formula  space group  case  method  remark  result
Si(100)-(2×1) with the dangling bond of each dimer atom saturated by H  -  band of the antisymmetric C-H stretch of CH3 bonded to C (4 modes per cell) at the reacting site after the step Si-H* + Hf(MeCp)2Me(OMe) → Si-Hf(MeCp)2(OMe)* + CH4, cell area 1.2 nm²  rev-vdW-DF2  the product may have lower forms  intensity-weighted ⟨ν̃_harm⟩ 3001 1/cm
Mg3CdTe4  P-43m  Ti on Cd's site, an ordered alloy  r²SCAN+rVV10 with HSE06 band edges  spin-orbit coupling matters here, and is left out; less sure for a partly filled d or f shell; the host's gap may be too narrow; this method missed its lab check  (2+/+) charge transition level above the VBM 0.48 eV; (2+/+) charge transition level below the CBM 2.27 eV; (+/0) charge transition level above the VBM 1.28 eV; (+/0) charge transition level below the CBM 1.48 eV
NbSi2  P6222  interstitial Ni  optB86b-vdW on r²SCAN geometries  not checked against measurements  E_sol(Ni) vs. bulk Ni 0.84 eV
amorphous In-Zn mixed oxide with a molar In-to-Zn ratio of 1:1  -  O atom (bonded to 2 In and 1 Zn; to 3 In and 1 Zn without the defect; 2.40 Å from the defect) at interstitial H (charge -1; as a hydroxyl; nearest metals In at 2.6 Å, In at 2.7 Å, In at 3.2 Å, In at 3.2 Å and In at 3.4 Å)  LAK on r²SCAN geometries  such values missed their lab check; a learned potential made the glass; it may ionize in a larger cell; metals trap two of the electrons, and in HSE06 such forms are almost never as stable as charge +1  ¹⁷O quadrupolar coupling constant C_Q 3.09 MHz
(111)-oriented germanium in which every top surface atom carries one H atom  -  etch step (*Ge)SiF3 + HF(g) + H2O(g) → *GeH + H2O(g) + SiF4(g) (HF breaking the last Si-Ge back bond, with H2O as the proton's relay), 1.25 nm² surface cell  r²SCAN+rVV10  its k-points omit Γ, so the gap may be too wide; other bonds change too  computed thin-slab band gap including surface states after the reaction step and removal of any gaseous product 1.49 eV
pristine bixbyite Y2O3(111) surface  -  ligand transfer O* + SiF4 → O-SiF3* + F*, which hands F to a top Y atom (originally bonded to 5 O), 1.94 nm² surface cell  RPBE//r²SCAN+rVV10  not checked against measurements; the ligand ends on another atom  energy of the product relative to the separated reactants -2.01 eV
GaN (gallium nitride)  -  pair made of Ga-site Zn and Ga-site Al (Zn_{Ga}–Al_{Ga}), charge 0, spin 1/2, about C1 symmetry, nucleus: Ga with 4 N at 1.95 Å, 5.04 Å from the atom with the most spin  DD-PBE0 on HSE06 geometries  the sign means little, as η is near 1  CQ(⁶⁹Ga) 1.47 MHz
hydroxylated α-Al2O3(0001) (15.3 bridging OH/nm²)  -  O atom (in CH3AlClO3; bonded to O and Al; accepting an H bond from O) of the adsorbed product of the step O-AlMeCl* + O3 → O-AlCl(OOOMe)* (earlier: AlMe2Cl monomer binds at O-H and loses Me as CH4), areal coverage of 0.73 per square nanometer  r²SCAN on r²SCAN+rVV10 geometries  the product may have lower forms  ground-state partial charge on O from Bader analysis -0.72 e
gas-phase dissociative electron attachment e⁻ + Te(NH2)(OtBu) → Te(OtBu)⁻ + NH2  -  -  r²SCAN-D4//ωB97X-D3(BJ)  not checked against measurements  thermodynamic threshold energy at 0 K 0.48 eV
oxygen at an interstitial site near the junction of monoclinic-phase HfO2(001) and amorphous SiO2  -  0.3 Å into the monoclinic HfO2 from interface 2, bonded to 2 Si at charge +2, bonded to 2 Si at charge -2, Fermi level at the VBM of monoclinic HfO2, against O2 molecules  HSE  one site in one model; the defect moves or rebonds away from this site; its depth differs with its charge; not checked against measurements  E^f (q = +1) -0.53 eV
CuAu-I ordered In0.5Ga0.5As  #115  pair made of As-site Te and Ga-site Be (Te_{As}–Be_{Ga}), chemically ordered alloy, most stable configuration at every charge state  DD-r²SCAN  not checked against measurements  Ω_rel at q = 0 0.0 Å³; formation energy sensitivity to equibiaxial tensile strain in the (001) plane for the defect with charge 0, ∂E_form/∂ε 0 meV/%; strain coefficient of the formation energy (tension positive) for uniaxial loading along [100] of the tetragonal cell with free lateral relaxation, most negative or least positive over orientations, charge 0 -9 meV/%; strain coefficient of the formation energy (tension positive) for uniaxial loading along [100] of the tetragonal cell with free lateral relaxation, most positive over orientations, charge 0 9 meV/%
InAl3P4  P-43m  Pb on In's site, an ordered alloy  HSE  -  r_min(Pb–P), charge state q = -1 2.73 Å; Pb off-site displacement, q = -1 0.03 Å
stibnite (antimony trisulfide)  -  interstitial Ta (Ta_{i})  r²SCAN+rVV10  -  r_min(Ta–S), charge state q = +5 2.25 Å; r_min(Ta–S), charge state q = +3 2.25 Å; r_min(Ta–S), charge state q = +1 2.27 Å; r_min(Ta–S), charge state q = -1 2.24 Å; r_min(Ta–S), charge state q = -3 2.27 Å
Ge at the Σ5 (001) twist grain boundary in fcc Ir  -  solute coverage of one atom per 0.74 nm²  RPBE  only its sign in r2SCAN was checked against measurements  Rice-Wang change in cleavage work per impurity atom (negative when embrittling), impurity left in place on cleavage -1.14 eV
tetragonal SrTiO3  I4/mcm  Co on Ti's site, charge -1, spin 2, about C1 symmetry, nucleus: O with 1 Ti at 1.87 Å, 1 Co at 2.02 Å and 2 Sr at 2.66 to 2.67 Å, 2.02 Å from the atom with the most spin  HSE  the ground state is unsure; some of the distortion may be the host's own  isotropic ¹⁷O HFCC -14.5 MHz; anisotropic ¹⁷O hyperfine coupling constant b (A∥ = a + 2b) -2.57 MHz; ¹⁷O CQ -1.85 MHz; nuclear quadrupole coupling asymmetry η 0.03; integrated spin magnetization in the atom's Voronoi volume 0.105 electrons; l = 0 projected spin population in the atom's PAW sphere 0.007 electrons
4H-silicon carbide  -  pair made of C-site B and Si-site Al (B_{C}–Al_{Si}), 4H polytype, charge +1, spin 1/2, on the hexagonal site of Si and the quasi-cubic site of C, about Cs symmetry, nucleus: Al with 3 C at 1.93 Å and 1 B at 2.38 Å, part of the defect, 2.38 Å from the atom with the most spin  r²SCAN on HSE06 geometries  this charge is never the stable one; probably depends on the cell's size; a mean over unlike nuclei or directions; the isotropic part lacks core polarization  ²⁷Al isotropic hyperfine coupling constant -7.70 MHz; ²⁷Al anisotropic hyperfine constant b (A∥ = a + 2b) 0.91 MHz
C on the Si site near the interface of Si3N4 on Si(001)  -  3.8 Å from interface 1 on the Si side  TASK  one site in one model; shallow levels aren't counted  q for all EF within the Si band gap 0.00 e
an O vacancy with 2 N in place of 2 O beside it near the interface of amorphous HfO2 on amorphous In3GaZn2O8  -  0.5 Å into the amorphous In3GaZn2O8 from interface 1  HISS  one site in one model; one charge is only metastable; the glass itself may hold the carrier; involves a charge at which two N have bonded as N2 or its anion; the defect moves or rebonds away from this site; a nearby site is lower; a lower state of another sort isn't counted; the same calculation in HSE06 missed its lab check  (+5/+4) charge transition level above the a-In3GaZn2O8 VBM 3.80 eV
cubic Cu (copper)  #225  Mn_Cu–P_Cu defect pair, cell with 108 lattice sites, actual separation 2.56 Å, nominal site separation 2.53 Å, 4 mutual host neighbours  r²SCAN  this method missed its lab check on indium's pairs in Cu and Ag  pair binding energy (positive when binding is favorable) 0.073 eV
amorphous In-Ga mixed oxide with a molar In-to-Ga ratio of 2:1  -  O atom (bonded to 2 In and 1 Ga; 3.65 Å from the defect) at an O vacancy (charge 0; the missing O was bonded to 2 In and 1 Ga; nearest metals In at 1.9 Å, In at 2.1 Å, Ga at 2.2 Å, In at 3.6 Å and In at 3.6 Å)  r²SCAN  not checked against measurements; a learned potential made the glass; it may ionize in a larger cell; with the core hole its sign may differ  initial-state ΔBE(O 1s) vs. the O mean in the defect-free film -0.18 eV; initial-state O 1s core-level binding energy shift relative to the same atom in the defect-free structure -0.08 eV
ferroelectric orthorhombic hafnium oxide  -  interstitial P (P_{i})  HSE  the guest may have taken a host atom's site  r_min(P–Hf), charge state q = -3 2.41 Å
monoclinic zirconia  -  Zr-site Ru (Ru_{Zr}), charge -1, spin 1/2, about C1 symmetry, nucleus: O with 1 Ru at 1.99 Å and 2 Zr at 2.02 to 2.14 Å, 1.99 Å from the atom with the most spin  DD-PBE0 on HSE06 geometries  -  isotropic ¹⁷O HFCC -0.36 MHz; anisotropic ¹⁷O hyperfine coupling constant b (A∥ = a + 2b) -6.46 MHz; ¹⁷O CQ -3.32 MHz; integrated spin magnetization in the atom's Voronoi volume 0.036 electrons
the aqueous cleavage of the Mo-O bond of MoO2(OH)-OMoO2OH (a cluster model of MoO3) by NH2OH (by its O)  -  3 further explicit waters, etchant at 1 mol/L, a path on which the metal first binds the new group  PBE0-D3(BJ)/SMD//B3LYP-D4  this method missed its lab check; the change with temperature is unreliable; the metal has fewer neighbors than in many solids, so may react far more easily than its film; the metal may hold too few waters; ωB97M-V's barriers on metals are below measured ones; forms with a further bridge, which can be much lower, were left out  log10 k (Eyring, per bond, k in s⁻¹, 80 °C, 1 M etchant) 7.8
amorphous In-Ga oxide (In:Ga = 1:2)  -  In atom (bonded to 5 O and 1 H; to 5 O without the defect; 2.07 Å from the defect) at interstitial H (charge -1; as H on metal; nearest metals Ga at 1.6 Å, In at 2.1 Å, Ga at 2.8 Å, Ga at 2.8 Å and Ga at 2.8 Å)  r²SCAN  such values missed their lab check, which had only other elements; a learned potential made the glass; usually not the lowest form at this charge  QCC C_Q for In-115 127 MHz; asymmetry parameter of the nuclear quadrupole interaction 0.53